Compound & System & Method & Result \\
\hline
isolated neutral Al–Pb atom pair & lowest state identified, spin-unrestricted SCF & scalar-relativistic r²SCAN & expectation value of S² (0.6 Å apart) 0.76; expectation value of S² (0.7 Å apart) 0.77; expectation value of S² (0.8 Å apart) 0.75; expectation value of S² (0.9 Å apart) 0.76; expectation value of S² (1 Å apart) 0.76; expectation value of S² (1.1 Å apart) 0.76 \\
an isolated pair of neutral H and C atoms & lowest electronic state found, spin-unrestricted & scalar-relativistic r²SCAN & expectation value of S² (0.6 Å apart) 3.75; expectation value of S² (0.7 Å apart) 3.75; expectation value of S² (0.8 Å apart) 3.75; expectation value of S² (0.9 Å apart) 0.76 \\